## Ru(0001) with 1 ML of H in fcc sites, surface Ru atom (bonded to 2 H and 9 Ru, and to 2 C of the adsorbate; 0.3 Å above the adsorbate-free surface's top heavy atom) beside intact adsorbed 3-hexyne, surface coverage 0.99 nm⁻²
RPBE ΔSCF on r2SCAN+rVV10 geometries results
remark: its lab check passed, but had no case like this; at best metastable, as a reacted form is lower; a bond of the surface opens
core-level Ru 3d5/2 binding energy (from the Fermi level, calibrated to one measured line): 279.99 eV
core-level Ru 3d5/2 binding-energy shift (relative to the substrate's own line): -0.01 eV

## gaseous CF3CHFCHF2, name: 1,1,1,2,3,3-hexafluoropropane
ωB97M-V//ωB97X-D3(BJ) results
remark: unsure, as CCSD(T) disagrees
vertical ionization energy: 12.91 eV

## (CH3)3CN adsorbed on Si-terminated Mo5Si3(110)
rev-vdW-DF2 results
remark: this method missed its lab check
formation energy (against CH4(g), NH3(g) and H2(g)): 1.43 eV

## α-cristobalite SiO2(101) with 4.9 Q³ silanols/nm², C atom (in C10H23MoN3; bonded to 3 H and N) of the adsorbed product of the step O-Mo(NtBu)2(NMe2)* + O → O-Mo(NtBu)2(NMeCH2)* + OH (earlier: Mo(NtBu)2(NMe2)2 binds at O-H and loses NMe2 as HNMe2), surface coverage 0.61 nm⁻²
r2SCAN ΔSCF on r2SCAN+rVV10 geometries results
remark: its lab check passed, but had no case like this; the product may have lower forms
core-level C 1s binding energy (from the vacuum level of the adsorbate-free surface, calibrated to one measured line): 291.79 eV

## reaction Co(iPr-dad)2* → Co(CH3CH(CH3)NCHCNCH(CH3)CH3)(iPr-dad)* + H* on Co/Si-terminated CoSi(100), iPr-dad: 1,4-diisopropyl-1,4-diazabutadiene
RPBE//rev-vdW-DF2 results
remark: an adsorbed state has a lower form, perhaps behind a barrier; the reactant is unbound in this method, so this means little
activation barrier from the adsorbed reactant: 0.31 eV

## Al(CH3CH(CH2)CH3)2(Me-amd)* on Al–Ni-terminated NiAl(110), Me-amd: N,N'-dimethylacetamidinate
RPBE//rev-vdW-DF2 results
remark: the same calculation in rev-vdW-DF2 missed its lab check
adsorption energy (negative if bound): 0.66 eV
formation energy (against Al(s), CH4(g), NH3(g) and H2(g)): 11.49 eV

## elementary step Al(CH3)3I* + * → Al(CH3)3* + I* on Cu(111)
harmonic transition-state theory on optB88-vdW//rev-vdW-DF2 results
remark: the same calculation in rev-vdW-DF2 missed its lab check on barriers; an adsorbate has partly split; only an estimate, as no saddle converged
log10 of the forward rate constant in s⁻¹ (200 °C): 11.7
log10 of the forward rate constant in s⁻¹ (300 °C): 11.9
log10 of the forward rate constant in s⁻¹ (400 °C): 12.0

## gas-phase dissociative electron attachment e⁻ + Cu(hfac) → Cu⁻ + hfac, hfac: hexafluoroacetylacetonato
PBE0-D3(BJ)//ωB97X-D3(BJ) results
remark: not checked against measurements
thermochemical threshold energy at 0 K: 2.52 eV

## trinickel aluminide (Ni3Al) (Pm-3m, No. 221), bound F–vacancy pair, with the vacancy on the Ni site,
PBEsol on rescaled r2SCAN geometries results
remark: not checked against measurements; run without spin, though r2SCAN would give the crystal moments
log10 of the vacancies per host atom needed to trap half of the F (100 °C): -36.0
log10 of the vacancies per host atom needed to trap half of the F (400 °C): -20.6
log10 of the vacancies per host atom needed to trap half of the F (800 °C): -13.5

## amorphous InGaZnO4 with 6.9 OH per nm², Si atom (in SiH3; bonded to 3 H, and to O of the surface) of the adsorbed product of the step O-H* + SiH3(NiPr2) → O-SiH3* + HNiPr2, coverage 0.86 per nm²
PBEsol ΔSCF on r2SCAN+rVV10 geometries results
remark: not checked against measurements; one small patch, and a learned potential made the glass; the surface is metastable, as it has a lower form; the product may have lower forms
core-level Si 2p3/2 binding-energy shift (relative to Si bonded to 3 H and N in gaseous SiH3(NiPr2)): -0.48 eV

## an isolated pair of neutral In and Hg atoms, lowest electronic state found, relative to the separate atoms
scalar-relativistic PBE0 results
remark: not checked against measurements
interaction energy (1.5 Å apart): 40.38 eV
interaction energy (1.6 Å apart): 26.48 eV
interaction energy (1.8 Å apart): 11.32 eV
interaction energy (2 Å apart): 4.696 eV
interaction energy (2.2 Å apart): 1.785 eV
interaction energy (2.4 Å apart): 0.522 eV

## 3C-gallium phosphide, Ta_Ga
r²SCAN results
remark: this charge state isn't settled
distance from the Ta atom to its nearest neighbour, P (charge -1): 2.38 Å
displacement of the Ta atom from the lattice site (charge -1): 0.04 Å